Calculated properties

[r2SCAN] Mg6Ga5Al in Immm: field gradient Vzz (Al) = -0.49 ×10²¹ V/m², field gradient's asymmetry (Al) = 0.00, quadrupole coupling size (Al) = 1.74 MHz, highest NQR line (Al) = 0.521 MHz
[r2SCAN] Sc₃ZrRu₄ in R3̄m, no. 166: nearest neighbours (Zr–Ru) = 2.75 Å, nearest neighbours (Sc–Ru) = 2.76 Å
[r2SCAN] Ba₃Au₄In₄ in Immm, no. 71: field gradient Vzz (In) = 5.60 ×10²¹ V/m², field gradient's asymmetry (In) = 0.76, quadrupole coupling size (In) = 104 MHz, highest NQR line (In) = 16.6 MHz
[HSE06] CF-type CaAl₂O₄: computed least direct gap = 6.75 eV, computed band gap with spin-orbit coupling = 6.75 eV
[r2SCAN+rVV10] C₁₄H₁₃NOS in P2₁, no. 4: volume = 9 Å³/atom
[r2SCAN] BiZn₂IrO₈ in Cmmm, no. 65, 193Ir Mössbauer spectrum: isomer shift against Ir metal (Ir) = 1.47 mm/s
[r2SCAN] Rh₄Pt₈In in C2/m, no. 12: states at Fermi level with spin-orbit coupling = 1.16 per eV per atom
[r2SCAN] BaMnIrAs₂ in I4̄m2, no. 119: sizes of spin moments (with spin-orbit coupling, Mn) = 3.52 μB
[r2SCAN shifted to the HSE06 gap] BaBi₂B₄O₁₀ in P2₁/c, no. 14: refractive index at 589 nm (along c) = 1.97, refractive index at 589 nm (along b) = 2.00, refractive index at 589 nm (perpendicular to the bc plane) = 2.02
[r2SCAN shifted to the HSE06 gap] YScO₃ in Ibca, no. 73: refractive index at 589 nm (along a) = 1.97, refractive index at 589 nm (along b) = 1.98, refractive index at 589 nm (along c) = 1.97
[r2SCAN] double perovskite Gd₂MgIrO₆: net moment = 1.3 μB/atom
[r2SCAN+rVV10] Rb₂PbS₂ in P2₁/c, no. 14: nearest neighbours (Pb–S) = 2.66 Å, nearest neighbours (Rb–S) = 3.27 Å
[r2SCAN] SrIrVO₆ in C2, no. 5: electron mass (at 2° from c) = 10 m_e, electron mass (along b) = 24 m_e, electron mass (at 2° from the normal to the bc plane) = 48 m_e
[r2SCAN] ZrAlB₄ in P6/mmm, no. 191: field gradient Vzz (Zr) = 1.98 ×10²¹ V/m², field gradient's asymmetry (Zr) = 0.00, quadrupole coupling size (Zr) = 8.43 MHz, highest NQR line (Zr) = 2.53 MHz, field gradient Vzz (Al) = 0.51 ×10²¹ V/m², field gradient's asymmetry (Al) = 0.00
[r2SCAN] Mg₂IrGa₆ in P3̄m1, no. 164: states at Fermi level with spin-orbit coupling = 0.30 per eV per atom
[r2SCAN] Sc3Pd4Sn in P4/mmm: reflectance (450 nm) = 33 %, reflectance (550 nm) = 41 %, reflectance (633 nm) = 53 %, reflectance (650 nm) = 56 %
[r2SCAN] YNi4Pt in Cmmm: bulk modulus = 174 GPa
[r2SCAN] VRhIrZn in F4̄3m, no. 216: unscreened plasma energy of free electrons = 2.84 eV, lowest plasmon = 15.16 eV, sunlight absorbed by an opaque piece = 42 %, daylight through a 10 nm film = 13 %, mean interband ε2 from 800 to 2500 nm = 31
[r2SCAN+rVV10] Cs4HgP2S8 in P-1: electrons per atom (filled shells, Cs 5p) = 6.0, band centre from the valence band top (filled shells, Cs 5p) = -7.49 eV, electrons per atom (filled shells, Hg 5d) = 9.9, band centre from the valence band top (filled shells, Hg 5d) = -6.82 eV, electrons per atom (filled shells, P 3p) = 2.8, electrons per atom (filled shells, S 3p) = 4.8
[r2SCAN] Ti₂BiSb in Pbcm, no. 57: states at Fermi level with spin-orbit coupling = 0.66 per eV per atom
[r2SCAN] CrFe₄Pt in F4̄3m, no. 216: permittivity at 633 nm (ε1) = -1.9, permittivity at 633 nm (ε2) = 22
[r2SCAN] Ti₄AgZn₅ in P4/mmm, no. 123 (remark: metallic, and in good metals electrons carry most of the heat): bulk over shear modulus = 1.85, longitudinal sound speed = 5.39 km/s, transverse sound speed = 3.02 km/s, mean sound speed = 3.36 km/s, Debye temperature = 402 K, minimum lattice thermal conductivity = 1.0 W/(m K)
[r2SCAN] Zr₃N₂ in R3̄c, no. 167: elastic constant (C11) = 369 GPa, elastic constant (C12) = 130 GPa, elastic constant (C13) = 121 GPa, elastic constant (C33) = 379 GPa, elastic constant (C44) = 121 GPa, elastic constant (C14) = -1.4 GPa
[r2SCAN] YAu2Cd in Fm-3m: electrons per atom (filled shells, Y 4d) = 2.4, band centre from the Fermi level (filled shells, Y 4d) = -2.82 eV, electrons per atom (filled shells, Au 5d) = 9.7, band centre from the Fermi level (filled shells, Au 5d) = -4.80 eV, electrons per atom (filled shells, Cd 4d) = 10, band centre from the Fermi level (filled shells, Cd 4d) = -9.15 eV
[r2SCAN] Tl₂CaF₄ in I4/mmm, no. 139: energy above hull = 61 meV/atom, cohesive energy = 4.23 eV/atom, density = 6.47 g/cm³, formation energy with spin-orbit coupling = -2.778 eV/atom
[r2SCAN+U] EuAg₂SiS₄ in I222, no. 23: mean spins with what they induce (Eu) = 6.99 μB
[r2SCAN+rVV10] Sr₃(SH)₄S in P3̄m1, no. 164: mean Bader basin volume (Sr) = 19.4 Å³, mean Bader basin volume (H) = 7.3 Å³, mean Bader basin volume (S) = 36.3 Å³
[r2SCAN] MgIn(BO3)2 in R-3: volume = 10 Å³/atom
[HSE06] CuSi2P3 in Cc: computed band gap = 1.0 eV
[r2SCAN+rVV10] Ba₂PdBi₅ in I4mm, no. 107: permittivity at 633 nm (ε1) = -7.4, permittivity at 633 nm (ε2) = 15
[r2SCAN] CeCu₄Al in Cmmm, no. 65: mean Bader basin volume (Ce) = 20.3 Å³, mean Bader basin volume (Cu) = 15.8 Å³, mean Bader basin volume (Al) = 10.8 Å³
[r2SCAN] BaAu₂In₅ in C2/m, no. 12: reflectance (450 nm) = 68 %, reflectance (550 nm) = 69 %, reflectance (633 nm) = 71 %, reflectance (650 nm) = 71 %